With PET-OMAD-S+D3(BJ) (machine-learned potential), we obtain for Hg3Te2S (#5) an E_form of -0.11 eV per atom.

Calculations on KLiRhF6 (P312) with DFT-r2SCAN yield an E_form of -2.42 eV per atom.

Calculations on a sheet of LiYI4 (P2/m) (1 layer) with r²SCAN+D3(BJ) yield an E_form of -1.74 eV per atom.

Calculations on Ti4Rh2Pt2CuAg3Al4 (I-42m) with r²SCAN-L (remark: doubtful: it includes the strain energy of another functional's geometry) yield an E_form of -0.53 eV per atom.